DFT-HSE06 predicts that W2MoCo3 (space group Pmm2) (+2.4% biaxial strain in the (010) plane) has an average in-plane stress (σ_xx + σ_yy)/2 (tensile > 0) of 6.738 GPa.
rVV10 gives MnPt2Al (space group Cmmm, #65) (+3% biaxial strain in (010), no Poisson relaxation) (remark: not the ground state) an average in-plane stress (σ_xx + σ_yy)/2 (tensile > 0) of 9.075 GPa.
DFT-HSE06 gives CaSb (space group P63/mmc, #194) (+4.5% biaxial strain in (0001), no Poisson relaxation) an average in-plane stress (σ_xx + σ_yy)/2 (tensile > 0) of 3.612 GPa.
MS-PBEl gives 2H-Ge ((11-20) biaxial strain, ε = +1.5%) an average in-plane stress (σ_xx + σ_yy)/2 (tensile > 0) of 2.350 GPa.
DFT-PBEsol predicts that Pb2YNbO6 (space group C2/m, #12) (+2.4% biaxial strain in (001), no Poisson relaxation) has an average in-plane stress (σ_xx + σ_yy)/2 (tensile > 0) of 6.999 GPa.
DFT-PBEsol predicts that Co3Al4 (space group I4/mmm, #139) ((001) biaxial strain, ε = +1.5%) has an average in-plane stress (σ_xx + σ_yy)/2 (tensile > 0) of 2.875 GPa.
DFT-PBEsol gives ordered Zr0.75Ti0.25O2 (space group I-42m, #121) ((001) biaxial strain, ε = +1.6%) an average in-plane stress (σ_xx + σ_yy)/2 (tensile > 0) of 7.681 GPa.
MS0 gives PoSe3 (space group Im-3m, #229) ((001) biaxial strain, ε = +2.25%) an average in-plane stress (σ_xx + σ_yy)/2 (tensile > 0) of 2.982 GPa.
DFT-PBEsol gives LaNd2SnO (space group P4/mmm, #123) ((001) biaxial strain, ε = +2%) an average in-plane stress (σ_xx + σ_yy)/2 (tensile > 0) of 2.783 GPa.
DFT-r2SCAN predicts that In2Ga2SeTe3 (space group R3m, #160) ((0001) biaxial strain, ε = -2.4%) has an average in-plane stress (σ_xx + σ_yy)/2 (tensile > 0) of -1.927 GPa.
DFT-HSE06 predicts that SrRuFeO6 (space group P-31c, #163) ((0001) biaxial strain, ε = -4.5%) has an average in-plane stress (σ_xx + σ_yy)/2 (tensile > 0) of -13.22 GPa.
DFT-r2SCAN gives LiAs3O8 (space group C2/m, #12) (+3% biaxial strain in (001), no Poisson relaxation) an average in-plane stress (σ_xx + σ_yy)/2 (tensile > 0) of 7.561 GPa.
r2SCAN+D3(BJ) gives C8H14O4 (space group P1, #1) (+1% biaxial strain in (010), no Poisson relaxation) an average in-plane stress (σ_xx + σ_yy)/2 (tensile > 0) of 0.335 GPa.
DFT-r2SCAN gives Ag3Au3In2 (space group C2, #5) ((001) biaxial strain, ε = +1%) an average in-plane stress (σ_xx + σ_yy)/2 (tensile > 0) of 0.756 GPa.
DFT-r2SCAN predicts that Hf5N4 (space group I4/m, #87) ((110) biaxial strain, ε = -3.6%) has an average in-plane stress (σ_xx + σ_yy)/2 (tensile > 0) of -19.26 GPa.
DFT-r2SCAN predicts that Cu2AuGaSe4 (space group I-42m, #121) (+2% biaxial strain in (100), no Poisson relaxation) has an average in-plane stress (σ_xx + σ_yy)/2 (tensile > 0) of 2.688 GPa.